Simulation summary

Compound & Space group & System & Theory & Remark & Result \\
\hline
Ru & Fm-3m, cubic & [210] tensile deformation with full transverse and shear relaxation & r²SCAN & past the first instability in r2SCAN & bond length d of the most stretched Ru–Ru pair at a tensile strain of 7.5% 2.839 Å; bond length d of the most stretched Ru–Ru pair at a tensile strain of 10% 2.897 Å; bond length d of the most stretched Ru–Ru pair at a tensile strain of 12.5% 2.956 Å; bond length d of the most stretched Ru–Ru pair at a tensile strain of 15% 3.018 Å; bond length d of the most stretched Ru–Ru pair at a tensile strain of 16.1% 3.047 Å; bond length d of the most stretched Ru–Ru pair at a tensile strain of 17.5% 3.083 Å \\
Ti & P63/mmc & Bi on Ti's site at the top of the slip by 1/3[-12-10] on (10-10) & PBEsol on r2SCAN geometries & not checked against measurements & segregation energy at the site closest to the fault plane (negative = bound) -0.122 eV; E_seg at the most stable site near the fault, negative for binding -0.367 eV \\
CdF2(111) & - & reaction Cd* + F* + Zn(C2H5)2(g) → Cd(C2H5)* + ZnF(C2H5)(g) at a top Cd atom (originally bonded to 7 F), 1.50 nm² slab cell & RPBE//r2SCAN+rVV10 & not checked against measurements; a state may be metastable & energy of reaction for ligand uptake 0.85 eV \\
amorphous Ga2O3 & - & O atom (bonded to 3 Ga at 1.86 to 1.97 Å), defect-free, quenched sample 6 & LAK on r2SCAN geometries & such values missed their lab check; a learned potential made the glass & NQCC C_Q for ¹⁷O 4.04 MHz \\